DFT results

We ran PET-MAD-S 1.6 (machine-learned potential) on W<sub>4</sub>PdSi<sub>5</sub> [No. 123] and found that its elastic constant C<sub>44</sub> is 92.01 GPa, its isotropic Poisson ratio (VRH) is 0.363, its polycrystalline P-wave velocity is 5.107 km s⁻¹, its v<sub>t</sub> (polycrystal) is 2.370 km s⁻¹ and its θ<sub>D</sub> from the mean sound velocity is 330.0 K.

We ran r2SCAN meta-GGA on trimagnesium dinitride [No. 167] and found that its mass per unit volume is 2.804 g/cc, its average nearest-neighbor distance ⟨d<sub>NN</sub>⟩ is 2.089 Å, its unit-cell edge length a is 5.386 Å, its unit-cell parameter c is 14.28 Å and its average distance between Mg and its 4 nearest neighbours is 2.145 Å. Measurements on Mg3N2 (Mn2O3 type, Ia-3) find a density of 2.712 g/cm³.